DFT results

SbNbC2 [P6_3mc] / rev-vdW-DF2 / calculated energy gap: 0.00 eV
Li4HfCO6 [C2], at 16 GPa / DFT (LDA) / calculated energy gap: 4.28 eV
HfZrTi2O8 [Cm], uniaxial strain ε = -3% along [010] / DFT-r2SCAN / largest Ti–ligand distance in the first coordination shell: 2.052 Å / average lateral strain: 0.778 %
hexagonal close-packed iridium, (11-20) in-plane biaxial strain of +3% / WC / DOS within ~0.2 eV of EF: 1.308 states/eV per atom